Calculated properties

Q: What does rev-vdW-DF2 give for the reaction CoH(PF2)(PF3)* → Co(PF2)(PF3)* + H* on Al/Co-terminated CoAl(110)?
A: The Co-H distance in the transition state (breaking bond) is 2.21 Å, the magnitude of the transition state's imaginary frequency (rigid slab) is 499 cm-1, the net Bader charge on the adsorbate in the transition state is -0.81 e and the zero-point correction to the forward barrier is -0.07 eV.

Q: What does rev-vdW-DF2 on r²SCAN+rVV10 geometries give for lone aluminum atom on a free-standing one-layer 1T-PtS2 membrane with one missing S atom in the top face (remark: not checked against measurements; may not be converged; assumes that the spin changes freely)?
A: The barrier to pass through the sheet from where it lands (from above) is 2.23 eV and the barrier to pass through the sheet from where it lands (from below) is 0.73 eV.

Q: What does r²SCAN + one-dimensional multiphonon theory with HSE06 coupling give for the Va_Si–Ge_Si center in Si (spin-polarized, total moment 1 μB at charge state -1 and 0 μB at charge state -2, not the lowest-energy structure but a metastable one at charge state -1) (remark: one vibration describes it poorly; one charge would lose its carrier to a band; such values missed their lab check badly, and real capture can be far faster)?
A: The direct multiphonon capture cross-section at 300 K (electron capture at charge -1) is 6.6e-19 cm².

Task: estimate the r²SCAN+rVV10 result for Hf0.5Zr0.5O2 in the polar orthorhombic Pca2_1 phase ((111) film, ε_xx = ε_yy = -1%, single SQS cell (Hf16Zr16O64)) (remark: not checked against measurements).
Answer: lattice constant a 5.225 Å, lattice constant b 5.023 Å and lattice constant c 5.047 Å

Q: What does r²SCAN+rVV10 give for the reaction SiHCl3(g) → SiCl3* + H* (dissociative adsorption) at two neighbouring top atoms (bare C and bare C) on otherwise H-covered 4H-SiC(000-1) (lateral cell area of 0.98 nm²)?
A: The length of the new Si-C bond in the product is 1.85 Å and the length of the new H-C bond in the product is 1.10 Å.

Q: What does ωB97M-V//ωB97X-D3(BJ) give for gaseous Zn(OMe) (name: methoxozinc)?
A: The Zn 4s share of the orbital emptied by vertical ionization is 63 %, the O 2p share of the orbital emptied by vertical ionization is 20 %, the share of the orbital emptied by vertical ionization that lies outside the free atoms' occupied shells is 11 % and the root-mean-square radius of the orbital emptied by vertical ionization is 1.8 Å.

Q: What does r²SCAN ΔSCF on r²SCAN+rVV10 geometries give for a Cl atom (bonded to Si; one of 2 alike) of intact adsorbed SiCl2 on bare (111)-oriented copper surface (areal coverage of 1.14 per square nanometer) (remark: not checked against measurements; at best metastable, as a reacted form is lower)?
A: The core-level Cl 2p3/2 binding-energy shift (relative to Cl bonded to Si in gaseous SiCl2, after adding the adsorbate-free surface's work function) is -2.44 eV, the initial-state part of the Cl 2p3/2 shift (relative to Cl bonded to Si in gaseous SiCl2, after adding the adsorbate-free surface's work function) is 0.04 eV and the final-state (screening) part of the Cl 2p3/2 shift (relative to Cl bonded to Si in gaseous SiCl2, after adding the adsorbate-free surface's work function) is -2.48 eV.

Q: What does scalar-relativistic r²SCAN give for an isolated pair of neutral Ga and As atoms (lowest electronic state found, positive if the As end is positive)?
A: The dipole moment (0.6 Å apart) is 0.47 D, the dipole moment (0.7 Å apart) is 0.12 D, the dipole moment (0.8 Å apart) is 0.57 D, the dipole moment (0.9 Å apart) is 0.21 D, the dipole moment (1 Å apart) is -0.13 D and the dipole moment (1.1 Å apart) is -0.47 D.

Task: estimate the scalar-relativistic ωB97M-V result for an isolated pair of neutral Mn and Sr atoms (lowest electronic state found, relative to the separate atoms) (remark: not checked against measurements).
Answer: interaction energy (1.2 Å apart) 46.27 eV, interaction energy (1.3 Å apart) 30.21 eV, interaction energy (1.4 Å apart) 20.08 eV, interaction energy (1.5 Å apart) 13.74 eV, interaction energy (1.6 Å apart) 9.416 eV and interaction energy (1.8 Å apart) 5.073 eV

Q: What does HSE06 on r²SCAN geometries give for an O atom (neighbours In at 2.29 Å (which has 6 O), Zn at 2.29 Å (4 O), In at 2.29 Å (5 O), In at 2.32 Å (5 O), In at 2.34 Å (6 O); 2.82 Å from the defect) at an O vacancy (charge +1; the missing O was bonded to 2 In and 1 Ga; nearest metals In at 2.0 Å, Ga at 2.0 Å, In at 2.1 Å, Ga at 3.3 Å and Zn at 3.5 Å) in InGaZnO4 (amorphous, quench rate = 3 K/ps) (remark: a learned potential made the glass; it may ionize in a larger cell; this form is never the stable one in HSE06)?
A: The net s spin on the atom (in its PAW sphere) is 0.012 electrons and the net p spin on the atom (in its PAW sphere) is 0.081 electrons.

Task: estimate the HSE06 on r²SCAN+rVV10 geometries result for polar orthorhombic (Pca21) ZrO2 with Sc on 6.25% of the cation sites and compensating vacancies on 1.56% of the O sites ((001) epitaxial film, -1% biaxial strain, alloy modeled by one Zr30Sc2O63 SQS, polarization reversal of 32 formula units along the lowest path found without constraints).
Answer: computed band gap (at the transition state) 5.11 eV

Task: estimate the r²SCAN-D4//ωB97X-D3(BJ) result for the gas-phase dissociation cyclopentanone → C5H7O (SMILES O=C1[CH]CCC1) + H (remark: not checked against measurements).
Answer: bond dissociation energy at 0 K 3.62 eV

Task: estimate the LAK + Landauer transport result for interstitial O solute at the asymmetric Σ17 grain boundary in fluorite-phase CoSi2 with boundary planes (1 -5 5) and (-7 -1 1) and misorientation angle 61.9° (site ranked 41 of 77 by stability with a machine-learned interatomic potential (1 = most stable), 0.99 solute atoms/nm²) (remark: the same calculation in r2SCAN missed its lab check on pure metals' clean boundaries; may depend on the cell's size; may not be converged).
Answer: specific resistance added to the clean boundary's 0.38 fΩ m², specific resistance 3.46 fΩ m², mean electron reflection probability (incident from the (1 -5 5) grain) 73.4 %, mean electron reflection probability (incident from the (-7 -1 1) grain) 73.0 % and Landauer conductance per area 0.2114 ×10¹⁵ S/m²

Task: estimate the r²SCAN+rVV10 result for tetragonal (P42/nmc) Hf0.5Zr0.5O2 doped with 9.38 at.% Ge (cation basis) (0 GPa, Zr15Hf14Ge3O64 quasirandom supercell, single configuration).
Answer: mean Bader charge of Ge 2.50 e, mean Bader charge of Hf 2.74 e, mean Bader charge of Zr 2.70 e and mean Bader charge of O -1.35 e

Q: What does ωB97M-V/SMD//B3LYP-D4 with no outer waters and a literature proton hydration energy give for the aqueous equilibrium [Ni(NH3)3(H2O)3]²⁺ ⇌ [Ni(NH3)3(OH)(H2O)2]⁺ + H⁺ (remark: this method missed its lab check; the method's mean absolute error on like measurements is 4.1 log units)?
A: The pKa at 25 °C is 12.6 and the standard Gibbs energy of reaction at 25 °C is 71.7 kJ/mol.

Q: What does LAK on r²SCAN geometries give for an O atom (bonded to 2 In and 1 Zn; 3.55 Å from the defect) at interstitial H (charge -1; as H on metal; nearest metals In at 1.9 Å, In at 2.0 Å, Ga at 2.8 Å, In at 3.0 Å and In at 3.1 Å) in amorphous oxide with a metal composition of In:Ga:Zn = 4:1:1 (remark: such values missed their lab check; a learned potential made the glass; usually not the lowest form at this charge; the sign means little, as η is near 1)?
A: The quadrupole coupling C_Q of ¹⁷O is 3.77 MHz.